compound, symmetry, case, functional, average volume per atom [Å3/atom]
Li2TaNbO6, R-3, under an applied pressure of 4 GPa, SevenNet-0 (machine-learned potential), 11